When the oxidative addition RhH(CO)3(g) + GeH4(g) → RhH2(GeH3)(CO)3(g) is calculated with ωB97X-D3(BJ), the Rh Hirshfeld charge (product) is 0.17 e.

When the oxidative addition RhCl3(g) + H2S(g) → RhH(SH)Cl3(g) is calculated with ωB97X-D3(BJ) (remark: a species has a lower, rearranged form), the Rh Hirshfeld charge (product) is 0.39 e.

When the gas-phase oxidative addition Rh(C2H4)Cp + Cl2 → Rh(C2H4)CpCl2 is calculated with ωB97X-D3(BJ), the Rh Hirshfeld charge (product) is 0.42 e.

We ran ωB97X-D3(BJ) on the oxidative addition Rh(CH2CHCH2)(CO)2(g) + SiH4(g) → RhH(CH2CHCH2)(SiH3)(CO)2(g) and found that its Rh Hirshfeld charge (product) is 0.23 e.

When the gas-phase oxidative addition of Cl2 to the N,N'-dimethylacetamidinate complex Rh(Me-amd)(CO)2, forming Rh(Me-amd)Cl2(CO)2 (Me-amd: N,N'-dimethylacetamidinate) is calculated with ωB97X-D3(BJ) (remark: a species has a lower, rearranged form; the path may end in a higher isomer of the product), the Rh Hirshfeld charge (product) is 0.43 e.